DFT results

* MnCu5 (C2/m, no. 12), transition: Curie: r²SCAN disordered spins Curie temperature T_C in the mean-field approximation from the spin-disordered state 208 K
* Mn3GeN (I4/mcm, no. 140), transition: Curie: r²SCAN disordered spins Curie temperature T_C in the mean-field approximation from the spin-disordered state 859 K